Calculated properties

SnCO4 (space group Cc) | PBE (remark: doubtful: it includes the strain energy of another functional's geometry) | E_form: -1.1 eV atom⁻¹
RhRu (space group #187) | SCAN | E_form: 0.0 eV atom⁻¹
Sn2PbSi5 (space group Cmm2) | PET-OMat-S (machine-learned potential) | E_form: 0.2 eV atom⁻¹
boron nitride (space group #187), initial structure: WC type | PET-OMat-S (machine-learned potential) (remark: doubtful: it includes the strain energy of another functional's geometry) | E_form: 1.3 eV atom⁻¹; vs experiment: BN (c-BN (cubic)): formation enthalpy -266.8 kJ/mol (298 K, fluorine bomb calorimetry)
CoRuGeSi (space group #31) | vdW-DF-cx (remark: doubtful: it includes the strain energy of another functional's geometry) | E_form: -0.3 eV atom⁻¹
Pd8Ta3Si (space group P-6m2) | PBEsol | E_form: -0.3 eV atom⁻¹
Sn₂CaSrO₆ (space group #121) | SevenNet-l3i5 (machine-learned potential) | E_form: -2.2 eV atom⁻¹
Pd3Bi2S2 (space group R-3m) | PBEsol | E_form: -0.3 eV atom⁻¹
Ga₄Se₃S (space group #156) | LDA | E_form: -0.6 eV atom⁻¹
InAg₃ (space group #187) | PET-OMAD-S (machine-learned potential) | E_form: 0.0 eV atom⁻¹
MnNiAs2 (space group P-3m1) | SevenNet-l3i5 (machine-learned potential) (remark: not the ground state) | E_form: -0.3 eV atom⁻¹
Pb₂Si₃C₅ (space group #156) | optB88-vdW | E_form: 0.7 eV atom⁻¹
AsAl₃B₂N₆ (space group #156) | PET-OMAD-S (machine-learned potential) (remark: doubtful: it includes the strain energy of another functional's geometry) | E_form: -0.7 eV atom⁻¹
Cu₂LiNaSe₂ (space group #71) | MACE-MPA-0 (machine-learned potential) | E_form: -0.5 eV atom⁻¹
GeSiCSn (space group Pmm2) | PET-OMat-S (machine-learned potential) | E_form: 0.4 eV atom⁻¹
Al₃Ru₂ (space group #139) | r2SCAN (remark: doubtful: it includes the strain energy of another functional's geometry) | E_form: -0.8 eV atom⁻¹